First-principles data

| formula | method | remark | result |
|---|---|---|---|
| Ru(0001) deposited on MgO(110) (rock salt type) | r²SCAN+rVV10 | this method failed a lab check: a work of adhesion's change between two substrates | work of separation 2.26 J/m²; work of adhesion (at most twice the metal's surface energy) 2.26 J/m²; contact angle 108 degrees |
| film of Nb3In on Si(111) | r2SCAN | - | interface energy -0.15 J/m² |